AlSeBr (P6₃mc, hexagonal) by r2SCAN+rVV10 → volume 27.2 Å³ per atom
Na₂PrAsSeS₃ (P2₁, monoclinic) by HSE06 (remark: 4f levels left out) → calculated band gap 1.97 eV
W₅Te₂Se₂S₆ (P-6, hexagonal) by r2SCAN with independent particles and HSE06's gap, where absorption reaches 1 per μm → photon energy at which absorption reaches 1 per μm 1.20 eV
Cd₂TeS (I-42d, tetragonal) by r²SCAN → bulk modulus 49 GPa